Computed values

When Ta7Co6 mu phase is calculated with r²SCAN, the vibrational free energy (50 K) is 30 meV/atom, the vibrational free energy (100 K) is 27 meV/atom, the vibrational free energy (200 K) is 8 meV/atom, the vibrational free energy (298 K) is -21 meV/atom, the vibrational free energy (600 K) is -155 meV/atom and the vibrational free energy (1000 K) is -392 meV/atom. We ran r²SCAN+rVV10 on BaSbSe2F in P-1 and found that its isochoric specific heat at 298 K is 0.273 J/(g K). We ran r²SCAN+SOC on mobile electrons in Ca6HfS8 in Fm-3m, no. 225 and found that its Seebeck coefficient at 300 K (doping 1e+18 per cm³) is -518 μV/K, its Seebeck coefficient at 300 K (doping 1e+19 per cm³) is -323 μV/K, its Seebeck coefficient at 300 K (doping 1e+20 per cm³) is -151 μV/K and its Seebeck coefficient at 300 K (doping 1e+21 per cm³) is -47 μV/K. We ran r²SCAN+rVV10 on GeTe in Pmmn, no. 59 (remark: has imaginary modes) and found that its most imaginary phonon frequency is -98 cm-1.